With r²SCAN on r²SCAN+rVV10 geometries, we obtain for a C atom (in C3H7O; bonded to 3 H and C; one of 2 alike) of reacted AlMe2(OiPr) (split into Al (on N), 2 × CH3 (on Si) and C3H7O (on Si)) on clean (0001) surface of β-Si3N4 (θ = 0.67 nm⁻²) (remark: the surface is metastable, as it has a lower form; other products may be lower) a Q_Bader of C (ground state) of 0.01 e, a Bader charge on C in the core-hole state, including the charge of the hole of -1.13 e, an adsorbate Bader electron gain in the core-hole state (overstates charge transfer) of 0.11 and a range of initial-state C 1s core-level shifts among like atoms (max − min) of 0.32 eV.
Calculations on a C atom (bonded to H and 3 F) of intact adsorbed CHF3 on clean monoclinic HfO2(001) slab (θ = 0.95 nm⁻²) with r²SCAN on r²SCAN+rVV10 geometries (remark: the surface is metastable, as it has a lower form; a bond of the surface opens) yield a Q_Bader of C (ground state) of 1.77 e.
Calculations on a C atom (bonded to H, 2 C and Mo; C-C 1.39 to 1.42 Å, C-Mo 2.42 Å; one of 5 alike) of intact adsorbed Mo(C6H6)2 on clean W(110) (θ = 0.88 nm⁻²) with r²SCAN on r²SCAN+rVV10 geometries (remark: partly dissociated, with a bond stretched by over 18%) yield a Q_Bader of C (ground state) of -0.06 e and a range of initial-state C 1s core-level shifts among like atoms (max − min) of 0.23 eV.
Calculations on a C atom (bonded to 3 H and C) of intact adsorbed Si(nPr)(OMe)3 on bare TiN(100) (coverage 0.56 per nm²) with r²SCAN on r²SCAN+rVV10 geometries (remark: the hole is probably overscreened in this small cell) yield a Bader charge on C in the core-hole state, including the charge of the hole of -1.15 e and an adsorbate Bader electron gain in the core-hole state (overstates charge transfer) of 0.61.
Calculations on a C atom (in C2H6Al; bonded to 3 H and Al; one of 2 alike) of reacted AlMe3 (split into C2H6AlBr (with Br from the slab, with no bond to the surface) and CH3 (on Si)) on Br–Si(100)(2×1) with one Si–Br bond per dimer atom (θ = 0.85 nm⁻²) with r²SCAN on r²SCAN+rVV10 geometries (remark: other products may be lower) yield a Q_Bader of C (ground state) of -0.74 e, a Bader charge on C in the core-hole state, including the charge of the hole of -1.40 e and an adsorbate Bader electron gain in the core-hole state (overstates charge transfer) of 0.15.
With r²SCAN on r²SCAN+rVV10 geometries, we obtain for a C atom (in C5H7O2; bonded to O and 2 C; one of 2 alike) of reacted acetylacetone (enol) (split into C5H7O2 (on In) and H (on O)) on hydroxylated (111) surface of bixbyite-type In2O3 with a bridging OH coverage of 3.4 nm⁻² (θ = 0.56 nm⁻²) (remark: other products may be lower) a Q_Bader of C (ground state) of 0.80 e.
With r²SCAN on r²SCAN+rVV10 geometries, we obtain for a C atom (bonded to 3 C) of intact adsorbed Pt(MeCp)Me3 on pristine GaAs(110) (θ = 0.74 nm⁻²) (remark: partly dissociated, with a bond stretched by over 18%) a Q_Bader of C (ground state) of -0.04 e, a Bader charge on C in the core-hole state, including the charge of the hole of -1.21 e and an adsorbate Bader electron gain in the core-hole state (overstates charge transfer) of 0.27.
Calculations on C migration by the interstitial mechanism in Os (P63/mmc) (at the highest saddle for diffusion in three dimensions, C next to 3 Os) with r2SCAN meta-GGA yield a Bader charge on C of -0.72 e and a volume of the C atom's Bader basin of 6.8 Å^3.
With r²SCAN on r²SCAN+rVV10 geometries, we obtain for a C atom (in C2H5; bonded to 2 H and C, and to O of the surface) of reacted ZnEt2 (split into C2H5Zn (on Cu and O) and C2H5O (with O from the slab, with no bond to the surface)) on bare Cu2O(111) (coverage 0.81 per nm²) (remark: another termination may be more stable; the surface is metastable, as it has a lower form; includes a rearrangement of the slab; other products may be lower) a Q_Bader of C (ground state) of 0.49 e.
Calculations on a C atom (in C2H3O2; bonded to 2 O and C) of reacted acetic acid (split into C2H3O2 (on Sn) and H (on O)) on clean rutile SnO2(110) surface (θ = 0.78 nm⁻²) with r²SCAN on r²SCAN+rVV10 geometries (remark: other products may be lower; less sure, as electrons probably drifted into a level that the hole pulls down) yield a Bader charge on C in the core-hole state, including the charge of the hole of 0.48 e and an adsorbate Bader electron gain in the core-hole state (overstates charge transfer) of 0.30.
Calculations on a C atom (in C8H13Pt; bonded to 3 H and Pt; one of 2 alike) of reacted Pt(MeCp)Me3 (split into C8H13Pt (on Ga and N) and CH3 (on Ga)) on pristine GaN(10-10) (θ = 1.01 nm⁻²) with r²SCAN on r²SCAN+rVV10 geometries (remark: other products may be lower) yield a Q_Bader of C (ground state) of -0.14 e, a Bader charge on C in the core-hole state, including the charge of the hole of -1.06 e, an adsorbate Bader electron gain in the core-hole state (overstates charge transfer) of 0.32 and a range of initial-state C 1s core-level shifts among like atoms (max − min) of 0.13 eV.
Calculations on a C atom (bonded to 3 F, and to Ru of the surface) of intact adsorbed CF3 on Ru(0001), with a full layer of H in fcc hollows (coverage 0.99 per nm²) with r²SCAN on r²SCAN+rVV10 geometries (remark: at best metastable, as a reacted form is lower) yield a Q_Bader of C (ground state) of 1.69 e, a Bader charge on C in the core-hole state, including the charge of the hole of 0.92 e and an adsorbate Bader electron gain in the core-hole state (overstates charge transfer) of 0.66.
Calculations on a C atom (bonded to 2 O, and to Al of the surface) of intact adsorbed CO2 on clean Al(111) (θ = 0.91 nm⁻²) with r²SCAN on r²SCAN+rVV10 geometries (remark: at best metastable, as a reacted form is lower) yield a Q_Bader of C (ground state) of 0.80 e, a Bader charge on C in the core-hole state, including the charge of the hole of -0.15 e and an adsorbate Bader electron gain in the core-hole state (overstates charge transfer) of 1.04.
With r²SCAN on r²SCAN+rVV10 geometries, we obtain for a C atom (bonded to 2 H, C and Al; C-C 1.54 Å, C-Al 1.98 Å) of intact adsorbed AlEt3 on OH-terminated m-ZrO2(-111) (4.5 bridging OH nm⁻²) (θ = 0.75 nm⁻²) (remark: a bond of the surface opens) a Q_Bader of C (ground state) of -0.63 e, a Bader charge on C in the core-hole state, including the charge of the hole of -1.26 e and an adsorbate Bader electron gain in the core-hole state (overstates charge transfer) of 0.11.
With r²SCAN on r²SCAN+rVV10 geometries, we obtain for a surface C atom (bonded to 3 H, and to S of the adsorbate; 1.8 Å below the adsorbate-free surface's top heavy atom) beside reacted SOCl2 (turned into CH3Cl2OS (with CH3 from the slab, on Si)) on α-cristobalite SiO2(101) with 2.4 OSiMe3 and 2.4 OH per nm² (coverage 0.61 per nm²) (remark: one of several forms of this termination; other products may be lower) a Q_Bader of C (ground state) of -0.16 e and a Bader charge on C in the core-hole state, including the charge of the hole of -1.15 e.
With r²SCAN on r²SCAN+rVV10 geometries, we obtain for a C atom (in C6H5CoO; bonded to O and Co, and to 2 Cu of the surface) of the adsorbed product of the step CoCp(CO)2 → Co(C5H5)(CO)* + CO* on clean Cu(100) (θ = 0.99 nm⁻²) (remark: the product may have lower forms) a Q_Bader of C (ground state) of 0.64 e, a Bader charge on C in the core-hole state, including the charge of the hole of -0.06 e and an adsorbate Bader electron gain in the core-hole state (overstates charge transfer) of 0.97.
Calculations on a C atom (in a molecule with no bond to the surface; bonded to 3 H and Si; one of 3 alike) of intact adsorbed SiMe3(OMe) on hydroxylated α-Al2O3(0001) (15.3 bridging OH/nm²) (θ = 0.73 nm⁻²) with r²SCAN on r²SCAN+rVV10 geometries yield a Q_Bader of C (ground state) of -0.77 e, a Bader charge on C in the core-hole state, including the charge of the hole of -1.42 e, an adsorbate Bader electron gain in the core-hole state (overstates charge transfer) of 0.06 and a range of initial-state C 1s core-level shifts among like atoms (max − min) of 0.19 eV.
With r²SCAN on r²SCAN+rVV10 geometries, we obtain for a C atom (bonded to 3 H and O) of intact adsorbed Hf(MeCp)2Me(OMe) on clean Mo(110) (θ = 0.65 nm⁻²) (remark: partly dissociated, with a bond stretched by over 18%; at best metastable, as a reacted form is lower) a Q_Bader of C (ground state) of 0.48 e, a Bader charge on C in the core-hole state, including the charge of the hole of -0.60 e and an adsorbate Bader electron gain in the core-hole state (overstates charge transfer) of 0.59.
Calculations on the B–S complex (B_Si–S_C) in 4H-carborundum (4H structure, charge state +1, at the silicon site coordinated by 4 C at 1.88 to 1.89 Å and the carbon site coordinated by 4 Si at 1.88 to 1.90 Å) with r2SCAN meta-GGA yield a C Bader charge averaged over 3 atoms located 2.1 Å from the center of the defect of -2.58 e, a Si Bader charge averaged over 2 atoms located 2.7 Å from the center of the defect of 2.72 e, a QTAIM charge of a single Si atom 2.8 Å away from the defect centre of 2.71 e, a Si Bader charge averaged over 5 atoms located 3.1 Å from the center of the defect of 2.71 e, a QTAIM charge of a single C atom 3.3 Å away from the defect centre of -2.73 e and a Si Bader charge averaged over 3 atoms located 3.7 Å from the center of the defect of 2.73 e.
Calculations on a C atom (bonded to 3 H and N; one of 4 alike) of intact adsorbed SiMe2(NMe2)2 on bare hexagonal La2O3(0001) surface (θ = 0.83 nm⁻²) with r²SCAN on r²SCAN+rVV10 geometries (remark: a little less sure, as it converged slowly) yield a Bader charge on C in the core-hole state, including the charge of the hole of -0.77 e and an adsorbate Bader electron gain in the core-hole state (overstates charge transfer) of 0.15.
With r²SCAN on r²SCAN+rVV10 geometries, we obtain for a C atom (bonded to 2 O, and to O of the surface) of intact adsorbed CO2 on hydroxylated wurtzite ZnO(0001), with 5.6 bridging OH per nm² (coverage 0.92 per nm²) (remark: the slab has an unscreened polarization field; a bond of the surface opens) a Q_Bader of C (ground state) of 2.27 e.
Calculations on a C atom (bonded to 3 H and C) of intact adsorbed Pt(MeCp)Me3 on structurally distorted (100)-oriented cubic TaN with a bare surface (θ = 0.65 nm⁻²) with r²SCAN on r²SCAN+rVV10 geometries (remark: the thin slab distorts; the surface is metastable, as it has a lower form; partly dissociated, with a bond stretched by over 18%) yield a Q_Bader of C (ground state) of 0.02 e.
Calculations on a C atom (bonded to O and Co; one of 4 alike) of intact adsorbed dicobalt hexacarbonyl tert-butylacetylene on Ir(111) slab with a p(2×2) array of O adatoms in threefold fcc positions (¼ monolayer) (θ = 0.98 nm⁻²) with r²SCAN on r²SCAN+rVV10 geometries (remark: at best metastable, as a reacted form is lower; a charge-transfer final state, so the main line may lie higher) yield a Bader charge on C in the core-hole state, including the charge of the hole of 0.35 e and an adsorbate Bader electron gain in the core-hole state (overstates charge transfer) of 0.88.
With r²SCAN on r²SCAN+rVV10 geometries, we obtain for a C atom (bonded to 2 H, C and Al; one of 3 alike) of intact adsorbed AlEt3 on AlN(0001) with three NH2 and one NH3 per four outermost Al atoms, one on each (θ = 1.00 nm⁻²) (remark: the slab has an unscreened polarization field) a Q_Bader of C (ground state) of -0.62 e, a Bader charge on C in the core-hole state, including the charge of the hole of -1.29 e, an adsorbate Bader electron gain in the core-hole state (overstates charge transfer) of 0.10 and a range of initial-state C 1s core-level shifts among like atoms (max − min) of 0.19 eV.